Calculated properties

GGA-PBEsol predicts that LaCuAl (P-62m) has a lowest Γ-point phonon frequency excluding acoustic modes (imaginary reported as negative) of 78.64 1/cm, a phonon-limited basal-plane resistivity at 300 K of 148.7 μΩ cm, a c-axis electron-phonon resistivity at 300 K of 54.80 μΩ cm, an EPC constant λ of 0.565 and an electronic mean free path ℓ at 300 K of 3.327 nm.
r²SCAN predicts that LiAgB2Se4 (I-4, No. 82) (in the LiAgB2S4 lattice) has a lowest Γ-point phonon frequency excluding acoustic modes (imaginary reported as negative) of 38.43 1/cm.
HSE06 predicts that MgCdGe2As4 (I-4) (+1% uniaxial strain along [100]) has a lowest Γ-point phonon frequency excluding acoustic modes (imaginary reported as negative) of 60.32 1/cm.
MACE-MPA-0 (machine-learned potential) predicts that Ta2TiSi3C6 (P3m1, No. 156) (sheared by +2.4% between the [0001] and [11-20] axes) has a lowest Γ-point phonon frequency excluding acoustic modes (imaginary reported as negative) of 47.68 1/cm.
GGA-PBEsol gives CsClF6 (R-3m, No. 166) (ε_[11-20] = +2%, uniaxial) a lowest Γ-point phonon frequency excluding acoustic modes (imaginary reported as negative) of 31.20 1/cm, an average ε_∞ of 2.317 and a zero-frequency electronic refractive index (directional average) of 1.522.
GGA-PBEsol gives LiLaOS (P4/nmm, No. 129) a lowest Γ-point phonon frequency excluding acoustic modes (imaginary reported as negative) of 90.06 1/cm, a direction-averaged lattice contribution to the thermal conductivity at 300 K of 8.368 W/mK, a lattice thermal conductivity perpendicular to the c axis at 300 K of 10.87 W/mK and an average lattice thermal conductivity of the isotopically pure crystal at 300 K of 8.556 W/mK.
GGA-PBEsol gives SrMgCdN2 (I4mm, No. 107) a lowest Γ-point phonon frequency excluding acoustic modes (imaginary reported as negative) of -178.3 1/cm.
HSE06 predicts that CsSnGaF6 (P1) (-3.6% uniaxial strain along [001], other dimensions held) (remark: doubtful: this method may have relaxed the cell to another structure than the given one) has a lowest Γ-point phonon frequency excluding acoustic modes (imaginary reported as negative) of 17.11 1/cm.
PET-MAD-S 1.6 (machine-learned potential) gives PbC2Si5 (Cm, No. 8) (remark: doubtful: it relaxed to a cell whose proportions differ from the given one's by over 8%) a lowest Γ-point phonon frequency excluding acoustic modes (imaginary reported as negative) of 71.58 1/cm.
LDA predicts that ordered Si0.1Ge0.9 (I-4m2, No. 119) (+1.6% axial strain along [110] at fixed cross-section) has a lowest Γ-point phonon frequency excluding acoustic modes (imaginary reported as negative) of 64.88 1/cm.
GGA-PBEsol gives Ca2AgInS4 (Cm, No. 8) a lowest Γ-point phonon frequency excluding acoustic modes (imaginary reported as negative) of 44.03 1/cm.
HSE06 predicts that TiPt2Al (Fm-3m) has a lowest Γ-point phonon frequency excluding acoustic modes (imaginary reported as negative) of -67.13 1/cm.
CHGNet 0.3.0 (machine-learned potential) predicts that PbO2 (I4/m, No. 87) (ε_[110] = -3%, uniaxial) has a lowest Γ-point phonon frequency excluding acoustic modes (imaginary reported as negative) of 56.93 1/cm.
GGA-PBEsol gives MgHg3RhNi (C2/m) (at 12 GPa) a lowest Γ-point phonon frequency excluding acoustic modes (imaginary reported as negative) of -30.09 1/cm.
PET-MAD-S 1.6 (machine-learned potential) predicts that BaAg2InSn (I-4m2, No. 119) has a lowest Γ-point phonon frequency excluding acoustic modes (imaginary reported as negative) of 33.13 1/cm.
GFN1-xTB (tight binding) predicts that ordered Ga0.5Al0.5P (R-3m, No. 166) has a lowest Γ-point phonon frequency excluding acoustic modes (imaginary reported as negative) of 51.03 1/cm.
r²SCAN predicts that Zr6PtSb2 (P-62m) has a lowest Γ-point phonon frequency excluding acoustic modes (imaginary reported as negative) of 96.04 1/cm.
GGA-PBEsol gives Pb4CGe3 (P-4m2, No. 115) (-1.5% isotropic strain within the (001) plane) a lowest Γ-point phonon frequency excluding acoustic modes (imaginary reported as negative) of 22.17 1/cm.
SevenNet-l3i5 (machine-learned potential) predicts that ScPdCuGe2 (I-4m2, No. 119) (-1.2% isotropic strain within the (001) plane) has a lowest Γ-point phonon frequency excluding acoustic modes (imaginary reported as negative) of 71.15 1/cm.
SevenNet-0 (machine-learned potential) gives Ga3AlN3As (Pm, No. 6) (+2.4% isotropic strain within the (001) plane) a lowest Γ-point phonon frequency excluding acoustic modes (imaginary reported as negative) of 76.28 1/cm.
PET-OMAD-S (machine-learned potential) gives CaRuGa2 (P4/mmm, No. 123) a lowest Γ-point phonon frequency excluding acoustic modes (imaginary reported as negative) of 145.5 1/cm.
GGA-PBEsol gives BaEu4Li (P4/mmm, No. 123) a lowest Γ-point phonon frequency excluding acoustic modes (imaginary reported as negative) of 31.71 1/cm.
r2SCAN+D3(BJ) predicts that InGa7Se6S2 (P3m1) (-1% uniaxial strain along [11-20]) has a lowest Γ-point phonon frequency excluding acoustic modes (imaginary reported as negative) of 12.36 1/cm.
HSE06 predicts that L12 TaRh3 (ε_[110] = -1.2%, uniaxial) has a lowest Γ-point phonon frequency excluding acoustic modes (imaginary reported as negative) of 126.2 1/cm.